Simulation summary

crystal	case	theory	remark	log10 of the upper limit to the rate constant in s⁻¹ at 300 °C in 100 Pa of N2
gas-phase reaction AlCpI2 → AlCpI + I	-	a collision-limit estimate on ωB97M-V//PBE0-D3(BJ) with Lindemann falloff	not checked against measurements	-10.9
the gas-phase reaction Ru(MeCp)2 → Ru(cyclo[C(CH2)CHCHCHCH])(MeCp) + H	-	a collision-limit estimate on ωB97M(2)//PBE0-D3(BJ) with Lindemann falloff	not checked against measurements	-18.4
the gas-phase reaction PtF4 → PtF3 + F	-	a collision-limit estimate on CCSD(T)//PBE0-D3(BJ) with Lindemann falloff	not checked against measurements; the program warned about an electronic state; spin-orbit coupling is treated only roughly	-7.5
gas-phase reaction Rh(MeCp)(chd) → Rh(cyclo[CH2CHCHCHCHCH])(MeCp) + H	chd: 1,3-cyclohexadiene	a collision-limit estimate on CCSD(T)//PBE0-D3(BJ) with Lindemann falloff	not checked against measurements	-14.7
the gas-phase reaction Al(C2H5)2(EtCp) → Al(cyclo[C(CH2)CHCHCHCH])(C2H5)2 + CH3	-	a collision-limit estimate on CCSD(T)//PBE0-D3(BJ) with Lindemann falloff	not checked against measurements	-9.6
gas-phase reaction CH3N(CH3)CH2CH2NCH2 → CH3N(CH3)CH2CH2 + CH2N	-	a collision-limit estimate on r²SCAN-D4//PBE0-D3(BJ) with Lindemann falloff	not checked against measurements	-4.6
the gas-phase reaction Al(CH3CH(CH2)CH3)2Cl → Al(CH3CH(CH2)CH3)(CH3CHCH2)Cl + CH3	-	a collision-limit estimate on r²SCAN-D4//PBE0-D3(BJ) with Lindemann falloff	not checked against measurements	-6.7
gas-phase reaction Sc(acac)3 → Sc(CH3C(O)CHCO)(acac)2 + CH3	acac: acetylacetonate	a collision-limit estimate on r²SCAN-D4//PBE0-D3(BJ) with Lindemann falloff	not checked against measurements	-12.6
gas-phase reaction RuOF2 → RuF2 + O	-	a collision-limit estimate on r²SCAN-D4//PBE0-D3(BJ) with Lindemann falloff	not checked against measurements; a ground state's spin is unsure; spin-orbit coupling is treated only roughly; the products need a change of spin	-26.5
gas-phase reaction Zn(C2H5)(hfac) → Zn(hfac) + C2H5	hfac: hexafluoroacetylacetonate	a collision-limit estimate on r²SCAN-D4//PBE0-D3(BJ) with Lindemann falloff	not checked against measurements	-4.3
gas-phase reaction Rh(EtCp)(CO)2 → Rh(CO)2 + EtCp	-	a collision-limit estimate on r²SCAN-D4//PBE0-D3(BJ) with Lindemann falloff	not checked against measurements	-11.9
gas-phase reaction Al(CH2CHCH2)I2 → AlI + CH2CHCH2I	-	transition-state theory on ωB97M-V//PBE0-D3(BJ) with Lindemann falloff	this method missed its lab check on main-group rates; the saddle lies below the separated products; a bond opens before this saddle, over an unknown barrier	-9.7